Simulation summary

Calculations on Zn substituting for Ag (site 3 of 4) in Ag2Cu3In (P3m1) (1 in 16) with PET-OMat-S (machine-learned potential) (remark: doubtful: the cells may differ in a second way, such as a distortion that only some of them made, so their differences needn't come from the stated change) yield a substitution energy of -0.39 eV.

Calculations on BaSr2Ag6 (10-10) (P6/mmm, no. 191) (thickness t = 7.1 Å) with LDA (remark: doubtful: it includes the strain energy of another functional's geometry) yield a surface energy per unit area of 1.01 J m-2.

With HSE06, we obtain for a neutral Si-on-Ge antisite (next to 4 Ge, 5 Pd and 1 Zr) in ZrPd3Ge3Si (Pm) (32-atom cell) a DOS within ~0.4 eV of EF of 0.367 states/eV per atom.

With rVV10, we obtain for the neutral In(i) defect in In2Sb2SeTe5 (Cm, no. 8) (30 atoms/cell) a DOS within ~0.4 eV of EF of 0.362 states/eV per atom.

Calculations on the (100) surface of Ti2Pt2In (P4/mbm) (3.7 Å film) with vdW-DF-C09 (remark: doubtful: it includes the strain energy of another functional's geometry) yield a surface energy per unit area of 2.18 J m-2.

With BEEF-vdW, we obtain for the (010) surface of K2Cd3SnP4 (Cm) (4.3 Å film) (remark: doubtful: it includes the strain energy of another functional's geometry) a surface energy per unit area of 0.45 J m-2.

With PBEsol, we obtain for AgSnCrSe3 (Cmcm, no. 63) a DOS within ~0.4 eV of EF of 0.292 states/eV per atom, a Voigt–Reuss–Hill shear modulus of 15.21 GPa, a Hill Young's modulus EH of 40.88 GPa, a maximum spin magnetic moment on a single atom of 2.897 μB, a polycrystalline Poisson's ratio ν (Hill average) of 0.344 and a polycrystalline longitudinal elastic wave velocity vl of 3.187 km/s.

With TM, we obtain for a neutral Rh-on-Zr antisite in Zr4RhGa (I422) (24-atom cell) a DOS within ~0.4 eV of EF of 1.061 states/eV per atom.

Calculations on TaAu (101) (P4/mmm, no. 123) (thickness t = 11.8 Å) with r2SCAN+D3(BJ) yield a workfunction of 4.69 eV.

Calculations on Fe3Co2 (I4/mmm, no. 139) with r²SCAN yield a DOS within ~0.2 eV of EF of 0.421 states/eV per atom, a spin polarization near EF of -36.43 % and a maximum spin magnetic moment on a single atom of 3.020 μB.

Calculations on CuPt-ordered InP0.5As0.5 (11-20) (thickness t = 8.5 Å) with r²SCAN yield an average distance from each atom to its closest neighbor of 2.556 Å, a z_max − z_min of the slab's atomic positions of 7.074 Å and a shortest interatomic distance of 2.522 Å.

Calculations on the Ga(Be) defect in K2SrBe2F8 (R-3m, no. 166) (1/8 substitution) with r²SCAN yield a theoretical largest eigenvalue gap in the neighborhood of the Fermi level of 4.767 eV and a theoretical gap between the highest occupied and lowest unoccupied levels of 1.452 eV.

With SOGGA, we obtain for TiAu2 (I4/mmm) a theoretical VBM–CBM gap of 0.00 eV.

With r²SCAN, we obtain for the neutral N(i) defect in ordered W0.25Mo0.75 (P2/m, no. 10) (32 atoms/cell) a maximum host-atom displacement Δr_max of 0.344 Å.

Calculations on the La(Ca) defect in CaPd4P2 (P4_2/mnm, no. 136) (12.5% La doping) with r2SCAN+SOC yield a DOS within ~0.4 eV of EF of 0.508 states/eV per atom.

With r²SCAN, we obtain for TlCuTiTe3 (010) (P2_1/m, no. 11) (thickness t = 3.9 Å) a surface energy per unit area of 0.20 J m-2.

Calculations on the neutral Cu(As) defect (site 1 of 3) in Ca2Pt3CuAs4 (P-4m2, no. 115) (vs. pure elements, 30 atoms/cell) with OFR2 (remark: doubtful: it includes the strain energy of another functional's geometry) yield an E_form of 0.62 eV.

Calculations on a (11-20) surface slab of CoCuSn4 (~9 Å slab cut parallel to {110} of the cubic parent structure, with In occupying the outermost Sn sites) with HSE06 yield a DOS within ~0.2 eV of EF of 0.398 states/eV per atom.

Calculations on CdPbO3 (10-11) (R-3, no. 148) (thickness t = 9.3 Å) with HSE06 yield a theoretical direct gap Eg,dir of 1.539 eV.

Calculations on Nb6VPt (100) (I4/mmm, no. 139) (thickness t = 9.1 Å) with r2SCAN+SOC yield a workfunction of 4.42 eV.

Calculations on RbLiZnO2 (C2/m, no. 12) with PBEsol yield a bulk modulus B0 of 61 GPa.

With MS1, we obtain for B2AsP (Pmc2_1, no. 26) a theoretical VBM–CBM gap of 1.26 eV.

Calculations on Zr substituting for Sc in LaSc2Zn (P4/mmm) (1 in 16) with r2SCAN+SOC yield a DOS within ~0.4 eV of EF of 1.113 states/eV per atom.

With OFR2, we obtain for the Cu(Ru) defect (site 3 of 3) in Ca2Ru3CoB4 (P-4m2, no. 115) (1/12 substitution) (remark: doubtful: it includes the strain energy of another functional's geometry) a substitution energy of 0.21 eV.

Calculations on the Ga(Si) defect in A15 Nb3Si (1/8 substitution) with r2SCAN+D3(BJ) yield a DOS within ~0.4 eV of EF of 1.016 states/eV per atom.

With rVV10, we obtain for Hf3ZrSe5Te3 (Cm, no. 8) a Voigt–Reuss–Hill shear modulus of 19.66 GPa, a Hill Young's modulus EH of 48.43 GPa and a polycrystalline Poisson's ratio ν (Hill average) of 0.232.

With r2SCAN+D3(BJ), we obtain for the neutral Te(W) defect in NbWS3Te (Pm, no. 6) (36 atoms/cell) a DOS within ~0.4 eV of EF of 0.390 states/eV per atom.

With TASK, we obtain for the Zn(Cu) defect in CuAlCl4 (I-4, no. 82) (20% Zn doping) a total spin moment ms of the cell of 0.998 μB and a maximum spin magnetic moment on a single atom of 0.489 μB.

With MACE-MPA-0 (machine-learned potential), we obtain for Sr4SiGeO8 (F222, no. 22) a S-wave velocity of the polycrystalline material of 2.819 km/s and a Debye temperature from elastic constants of 371.4 K.

With LDA, we obtain for Y4CuIn (010) (P2_1/m, no. 11) (thickness t = 7.0 Å) a DOS within ~0.2 eV of EF of 1.295 states/eV per atom.

Calculations on the neutral Pd(Ni) defect in a sheet of TaPdNiTe3 (36 atoms/cell) with AM05 (remark: doubtful) yield a DOS within ~0.4 eV of EF of 0.454 states/eV per atom.

Calculations on the Cr(Nb) defect in L10 NbIr (1/16 substitution) with r2SCAN-L (remark: doubtful: it includes the strain energy of another functional's geometry) yield a substitution energy of 0.72 eV.